Calculated properties

gas-phase reaction [Sc(NCO)3]2 → 2 Sc(NCO)3 by r2SCAN-D4//PBE0-D3(BJ) (remark: not checked against measurements) => enthalpy change of dissociation at 298 K 214.7 kJ mol⁻¹
gas-phase dissociative electron attachment e⁻ + nPr → C2H5⁻ + CH2, parent molecule: propyl radical by CCSD(T)//ωB97X-D3(BJ) (remark: not checked against measurements) => thermodynamic threshold energy at 0 K 4.37 eV
step CH3OH* + F* → CH3O* + HF* on Mo(110) with a preadsorbed F coverage of 7.1 nm⁻², 1.12 nm² surface supercell by optB88-vdW//rev-vdW-DF2 (remark: the same calculation in rev-vdW-DF2 missed its lab check on clean surfaces' barriers; the layer rearranges into a higher form than its reference, and a lower one may exist) => barrier height from the separately adsorbed reactants 0.49 eV, change in transition-state energy from the clean surface, with both energies relative to the gas 0.25 eV
tetragonal strontium titanate (#140), substitutional aluminum on the titanium site, charge +1, spin 1, about C1 symmetry, nucleus: O with 1 Al at 1.87 Å, 1 Ti at 2.04 Å and 4 Sr at 2.76 to 2.81 Å, 2.58 Å from the atom with the most spin by PBEsol on HSE06 geometries (remark: some of the distortion may be the host's own) => ¹⁷O A_iso -8.41 MHz, ¹⁷O anisotropic hfi parameter (A∥ − a)/2 10.1 MHz, nuclear quadrupole coupling constant of ¹⁷O -0.90 MHz, atomic spin population (Voronoi partitioning) 0.259 electrons